We ran r²SCAN+D3(BJ)+SOC on TaNb2Ag6In3 [Cmmm] and found that its calculated E_gap is 0.00 eV. We ran HSE06 on tetragonal Ni5Au [P4/mmm, no. 123] (remark: doubtful) and found that its V/N is 12.5 Å³ per atom.